Simulation summary

We ran r²SCAN on an O atom (bonded to 4 In; 2.81 Å from the defect) at interstitial H (charge +1; as a hydroxyl; nearest metals Zn at 2.5 Å, Zn at 2.5 Å, In at 2.7 Å, In at 2.7 Å and In at 2.8 Å) in amorphous In-Zn oxide (In:Zn = 5:1) (remark: such values missed their lab check; a learned potential made the glass) and found that its quadrupole coupling C_Q of ¹⁷O is 3.04 MHz and its field-gradient asymmetry η is 0.54.